Si in Fd-3m, No. 227, interstitial beryllium atom at a 30° Shockley partial dislocation, Burgers vector 1/6⟨112⟩, line along ⟨110⟩, glide plane (111), core structure: glide set, with its core atoms paired along the line, one defect per 15.4 Å of line; DFT-r2SCAN; distance from Be to its nearest atom (in the bulk, charge +1) 2.29 Å; Löwdin charge of Be (in the bulk, charge +1) 1.52 e; Hirshfeld moment of Be (in the bulk, charge +1) 0.21 μB